[PBEsol] LiZrPt₂ (space group Fm-3m), pressure: 6 GPa: electronic density of states near the Fermi level (within about 0.2 eV) = 0.463 states/eV per atom, avg. Fermi velocity vF = 7.611 10⁵ m/s
[PBEsol] Y₂GeMoS₈ (space group I-4m2), (001) in-plane biaxial strain of -2%: ΔE vs. the undeformed cell = 6.334 meV/atom, mean in-plane stress σ∥ (positive = tensile) = -2.153 GPa